DFT results

| Formula | Space group | Case | Functional | Magnetic moment per atom [Bohr magnetons per atom] |
|---|---|---|---|---|
| Zn3Pt6CoNi2 | C2/m | on the lattice of Mg3Pt6CoNi2 | PBEsol | 0.3 |